Computed values

| Crystal | Space group | System | Theory | Remark | Electron work function [eV] | experiment |
|---|---|---|---|---|---|---|
| GdPt3 | Pm-3m | (111) surface, 11.8 Å film | DFT (r2SCAN) | - | 4.26 | - |
| HfZrN2 | Pmmn, No. 59 | (100) surface, d_slab = 7.9 Å | DFT (PBEsol) | - | 3.89 | - |
| W6Mo | C2/m, No. 12 | (110) surface, d_slab = 4.3 Å | DFT (PBEsol) | - | 4.64 | - |
| fcc Fe | Fm-3m | (110) surface, 7.4 Å film | DFT (PBE) | - | 3.88 | Fe (γ, Fm-3m): work function 4.68 eV (photoelectric) |
| Fe3Sn | P63/mmc, No. 194 | (0001) surface, d_slab = 8.5 Å | DFT (PBEsol) | - | 4.66 | - |
| Cu2SnS3 | Cc | (010) surface, 5.7 Å film | DFT (PBEsol) | doubtful | 4.92 | - |
| TaNbCN | R3m | (11-20) surface, 6.3 Å film | DFT (PBE) | - | 3.91 | - |
| HfNbCN | P4/mmm | (110) surface, 9.0 Å film | DFT (PBE) | - | 3.00 | - |
| TiSnS2Se2 | Pm, No. 6 | 2D slab, 1 monolayer | BLYP | - | 5.51 | - |
| Ta2AsP | Imm2 | (010) surface, 8.5 Å film | DFT (PBEsol) | - | 4.77 | - |
| Au | Im-3m | (111) surface, 3.7 Å film | DFT (PBEsol) | - | 5.21 | Au (Fm-3m): work function 5.3 eV (single crystal, (111) face) |
| GaAl3 | P21/m, No. 11 | (100) surface, d_slab = 19.9 Å | DFT (PBEsol) | - | 4.11 | - |
| SnSi2CGe2 | Imm2, No. 44 | (010) surface, d_slab = 3.8 Å | DFT-LDA | - | 4.65 | - |
| Ga2TeSe | - | neutral Se_Ga center (next to 1 Ga and 3 Te) in a sheet, cell size N_atoms = 64 | PBE+D3 | doubtful | 4.92 | - |
| YScIn2N4 | Cm | (010) surface, 5.0 Å film | DFT (PBEsol) | - | 4.09 | - |
| hexagonal close-packed aluminium | - | (0001) surface, d_slab = 4.7 Å | WC | - | 4.20 | Al (phase not stated): work function 4.2 eV (mean of literature values) |